Simulation summary

* gaseous SiH(OMe), name: hydrido(methoxo)silicon: ωB97X-D3(BJ) zero-point energy correction 1.351 eV, minimum harmonic frequency ω_min 136 cm-1, largest harmonic wavenumber 3139 cm-1
* gaseous OPh, name: phenoxyl radical: ωB97X-D3(BJ) zero-point energy correction 2.508 eV
* gaseous GeH2(NMe2)⁺, singlet, cation of: (dimethylamido)dihydridogermanium: ωB97X-D3(BJ) zero-point energy correction 2.707 eV
* gaseous Nb(OEt), name: ethoxoniobium: ωB97X-D3(BJ) zero-point energy correction 1.900 eV